{"compound": "bare Pt(111)", "system": "one impact of a neutral 6.8 eV Xe atom, incident at 45° from the normal, on a line that passes 0.97 Å from Pt at the top and 1.34 Å from Pt at the top, slab at 0 K, depths below the host's highest atom, negative above it", "method": "r²SCAN molecular dynamics", "remark": "one trajectory, not a mean", "depth coordinate of the projectile at time 129 fs [Å]": -1.80, "depth coordinate of the projectile at time 135 fs [Å]": -1.80, "depth coordinate of the projectile at time 193 fs [Å]": -2.42, "depth coordinate of the projectile at time 246.9 fs [Å]": -3.24, "depth coordinate of the projectile at time 273.8 fs [Å]": -3.65, "depth coordinate of the projectile at time 327.9 fs [Å]": -4.46}
{"compound": "surface-fluorinated monoclinic HfO₂(1̄11) (F areal density 18.3 nm⁻²)", "system": "one impact of a neutral 25 eV F atom, incidence ⊥ surface, F 1.14 Å off the incident axis at height 1.0 Å, Hf 1.30 Å off it at depth 0.5 Å, slab T = 0 K, depth from the top host atom (+ below, − above)", "method": "r²SCAN molecular dynamics", "remark": "one trajectory, not a mean", "depth coordinate of the projectile at time 0.6 fs [Å]": -3.54, "depth coordinate of the projectile at time 4.5 fs [Å]": -2.91, "depth coordinate of the projectile at time 8.5 fs [Å]": -2.28, "depth coordinate of the projectile at time 12.6 fs [Å]": -1.65, "depth coordinate of the projectile at time 17 fs [Å]": -1.05, "depth coordinate of the projectile at time 21.6 fs [Å]": -0.47}